Computed values

Q: What does HSE06 give for the complex formed by an Al-for-Si substitution and a vacant O site in alpha-quartz O2Si (charge 0, spin 1/2, about C1 symmetry, nucleus: O with 2 Si at 1.61 to 1.63 Å, 1.61 Å from the atom with the most spin) (remark: this charge is never the stable one)?
A: The ¹⁷O principal hyperfine coupling constant (smallest in magnitude) is -59.2 MHz, the principal component of A(¹⁷O) with the second-largest magnitude is -59.9 MHz, the largest-magnitude principal value of the ¹⁷O hyperfine tensor is -77.4 MHz and the core correction A_1c to the ¹⁷O Fermi-contact hyperfine coupling is 3.32 MHz.